DFT results

crystal & system & functional & remark & result \\
\hline
binding of neutral C$_4$H$_6$O$_6$ to [B(OH)$_3$] in water yielding [B(C$_4$H$_4$O$_6$)(OH)] and 2 H$_2$O & ligand, in any protonation state: L-tartrate & PBE0-D3(BJ)/SMD//B3LYP-D4 with 12 explicit outer waters & not checked against measurements, and ωB97M-V/SMD's mean absolute error on binding constants is 1.8 log units & log K value for the reaction at 25 °C -1.4 \\
the aqueous equilibrium [TaO(OH)4(H2O)]⁻ + C2H5NO2 ⇌ [TaO(C2H4NO2)(OH)3]⁻ + 2 H2O & ligand, in any protonation state: glycinate & ωB97M-V/SMD//B3LYP-D4 with 12 explicit outer waters & not checked against measurements, and ωB97M-V/SMD's mean absolute error on binding constants is 1.8 log units & log K value for the reaction at 25 °C 3.8; ΔG° of reaction at 25 °C -21.6 kJ/mol \\
aqueous equilibrium [VOCl(OH)(H2O)3]⁺ + Cl⁻ + H⁺ ⇌ [VOCl2(H2O)3]⁺ + H2O & - & r²SCAN-D4/SMD//B3LYP-D4 with no outer waters and a literature proton hydration energy & not checked against measurements, and ωB97M-V/SMD's mean absolute error on binding constants is 8.1 log units & log K value for the reaction at 25 °C -1.2 \\
the aqueous equilibrium [HfF3(OH)3]²⁻ + HF ⇌ [HfF4(OH)2]²⁻ + H2O & - & ωB97M-V/SMD//B3LYP-D4 with no outer waters & not checked against measurements, and ωB97M-V/SMD's mean absolute error on binding constants is 8.1 log units & log K value for the reaction at 25 °C 13.6; ΔG° of reaction at 25 °C -77.7 kJ/mol \\